| crystal | system | theory | remark | gallium-69 contact hyperfine constant [MHz] | anisotropic part (A∥ − a<sub>iso</sub>)/2 of the ⁶⁹Ga hyperfine interaction [MHz] |
|---|---|---|---|---|---|
| GaN | complex of As at the N position and Mg at the Ga position, charge 0, spin 1/2, about C3v symmetry, nucleus: Ga with 3 N at 1.92 to 1.94 Å and 1 As at 2.29 Å, 2.29 Å from the atom with the most spin, mean of 3 alike | r2SCAN on HSE06 geometries | the isotropic part lacks core polarization; in a test radical the isotropic part was over 25% off the all-electron value | -37.1 | 4.26 |